{"formula": "a-SiO2 with a surface OH coverage of 4.1 per nm²", "case": "reaction O-[C6H15Si]* + HfCl4 → O-HfCl3* + [C6H15Si]Cl at a full inhibitor layer of (tert-butyl)(dimethylamino)dimethylsilane (bound by SiMe2(tBu)(NMe2) + H* → SiC6H15* + C2H7N; 2.1 per nm²), 1.45 nm² cell", "xc": "r2SCAN+rVV10", "remark": "one patch of a glass that a learned potential made; the slab has a lower form", "Bader charge on the reacting O atom in the transition state [e]": -1.56, "Bader charge on the reacting Si atom in the transition state [e]": 2.76, "Bader charge on the reacting Hf atom in the transition state [e]": 2.54, "Bader charge on the reacting Cl atom in the transition state [e]": -0.65}
{"formula": "bare Ru(0001)", "case": "reaction Ru(tmm)(CO)3 → C7H5O3Ru* + H* (by C-H scission; Ru(tmm)(CO)3 = tricarbonyl(trimethylenemethane)ruthenium) at a full inhibitor layer of FC6H4NH2 (bound by FC6H4NH2 → C6H5NF* + ½ H2; 2.5 per nm²), 1.57 nm² cell, gas at 10 Pa", "xc": "transition-state theory on r2SCAN+rVV10", "remark": "not checked against measurements; assumes that the H is carried off; from a constrained structure, not a true saddle; the top may be a constrained point on the way into the layer; with estimated vibrations", "common logarithm of the net per-site reaction rate in s⁻¹ at 150 °C, competition from other reactions ignored": -10.6, "common logarithm of the net per-site reaction rate in s⁻¹ at 250 °C, competition from other reactions ignored": -8.8, "common logarithm of the net per-site reaction rate in s⁻¹ at 350 °C, competition from other reactions ignored": -7.6}